First-principles data

Within PBE, ZrSnSe2S2 (space group Cmmm) (3 + 3 superlattice) (remark: doubtful: it includes the strain energy of another functional's geometry) is found to have a formation energy from the elements of -0.7 eV/atom. AlGaCO (space group R3m, No. 160) (superlattice, 1/1 stacking) was studied in PBEsol, where its formation energy from the elements equals -0.8 eV/atom.